At the AM05 level, monoclinic Sn3Ge3SeSTe4 (Cm) (remark: doubtful: the gap is so narrow that the bands may be inverted) shows a hole eff. mass (directional harmonic avg.) of 0.143 m₀.
According to MACE-MPA-0 (machine-learned potential), tetragonal GaCuW4 (I422) has a VRH shear modulus G of 84.05 GPa, a Young's modulus E in the Hill approximation of 230.4 GPa, an elastic stiffness constant C11 of 371.2 GPa, an elastic stiffness constant C12 of 275.1 GPa, an elastic stiffness constant C13 of 240.5 GPa and an elastic stiffness constant C33 of 423.8 GPa.
According to PBEsol, trigonal SnInSb (P3m1) has an electronic density of states near the Fermi level (within about 0.2 eV) of 0.379 states/eV per atom, a ⟨v_F⟩ of 9.689 10⁵ m/s, a VRH shear modulus G of 23.56 GPa, a Young's modulus E in the Hill approximation of 59.62 GPa, an elastic stiffness constant C11 of 76.08 GPa and an elastic stiffness constant C12 of 16.47 GPa.
At the r²SCAN level, rhombohedral Zn3Cd2S2Te3 (R3m) (at 1 GPa) (remark: without LO-TO splitting) shows a top zone-centre optical mode of 319 1/cm.
According to PBEsol, CuV2O6 (P-1) (+1% uniaxial strain along [001], other dimensions held) has a magnetic moment per atom of 0.11 Bohr magnetons per atom.
According to PET-OMAD-S (machine-learned potential), monoclinic Ga2AlP2Sb (Cm) (+2% biaxial strain in the (100) plane, other dimensions held) has an energy relative to the unstrained structure of 9.020 meV/atom and a half-trace of the in-plane stress tensor (compression negative) of 3.033 GPa.
According to LDA, tetragonal Bi3S3Se2 (I4/mmm) (remark: doubtful: it includes the strain energy of another functional's geometry) has a formation energy per atom of -0.11 eV/atom.
At the LDA level, rhombohedral LaSrAsS (R3m) (+3.6% shear strain between [11-20] and [0001]) shows a theoretical energy gap of 0.63 eV.
According to PBEsol, tetragonal InAuPt2 (P4/mmm) (remark: without LO-TO splitting) has a top zone-centre optical mode of 174 1/cm.
According to HSE06, trigonal TiHfO (P3m1) (on the lattice of HfZrO) has a theoretical energy gap of 0.00 eV.
According to DSH, Li2SiO3 (Cmc21) has a theoretical direct band gap of 9.859 eV.
At the SevenNet-l3i5 (machine-learned potential) level, Au2InAlS2Se2 (C2) (-2% biaxial strain in the (010) plane) shows a V/N of 25.2 Å3/atom.
According to PBEsol, orthorhombic Zn2CdMgO4 (Cmmm) (+1.5% shear strain between [010] and [001]) has a lowest q = 0 optical phonon frequency ν_opt (minus sign if imaginary) of -71.83 1/cm.
At the rVV10 level, monoclinic SiSH2 (Cm) (remark: doubtful) shows a c lattice constant of 7.645 Å.
At the PBEsol level, monoclinic silver tantalate (C2/m) (+1.6% biaxial strain in the (010) plane) shows a lowest q = 0 optical phonon frequency ν_opt (minus sign if imaginary) of 40.11 1/cm, a direction-averaged optical dielectric constant of 5.115 and a zero-frequency electronic refractive index (directional average) of 2.262.
According to PBEsol, tetragonal Al7CdLa2 (P4mm) has an elastic stiffness constant C44 of 36.67 GPa, a Poisson's ratio ν_H in the Hill approximation of 0.314, an isotropic aggregate V_P of 5.002 km/s, an aggregate shear-wave velocity V_S of 2.606 km/s and a Debye temperature from elastic constants of 313.9 K.
At the r²SCAN+D4 level, monoclinic Al2SSe2 (C2/m) (remark: doubtful: it includes the strain energy of another functional's geometry) shows a formation energy per atom of -1.05 eV/atom.
At the PBEsol level, monoclinic Mg2TeS (Cm) shows a static ε_r of 7.8.
At the WC level, cubic PdSi2 (Fm-3m) (on the lattice of PdAl2) shows an electronic density of states near the Fermi level (within about 0.2 eV) of 0.336 states/eV per atom and a ⟨v_F⟩ of 8.028 10⁵ m/s.
At the r²SCAN level, orthorhombic Ga2Ag3Ca (Cmmm) (+2% biaxial strain in the (001) plane) shows a lattice parameter a of 5.407 Å, a unit-cell parameter b of 9.945 Å, a c lattice constant of 4.462 Å, a crystal density of 6.964 g/cc, a mean NN distance of 2.808 Å and a shortest Ag nearest-neighbour distance of 2.704 Å.
At the PBEsol+SOC level, monoclinic NiCo2Fe3 (P2/m) shows an electronic density of states near the Fermi level (within about 0.4 eV) of 0.993 states/eV per atom, a largest atomic spin magnetic moment of 2.644 μ_B and a magnitude of the largest atomic orbital magnetic moment of 0.065 μ_B.
At the HSE06 level, delta′-niobium nitride (P6_3/mmc) (at 10 GPa) shows an electronic density of states near the Fermi level (within about 0.2 eV) of 0.127 states/eV per atom.
At the SevenNet-l3i5 (machine-learned potential) level, tetragonal Sc2Ba2Si2O (I4/mmm) shows a V/N of 25.2 Å3/atom.
According to r²SCAN, monoclinic CdZn2PbSe2Te2 (Cm) has an incompressibility of 31 GPa.